{"formula": "lanthanum hafnium nitride LaHfN₂", "sg": "Fd3̄m, No. 227", "xc": "r2SCAN, for the best-conducting or the mean polarisation", "energy of the lowest plasmon for the best-conducting or the mean polarisation [eV]": 2.16}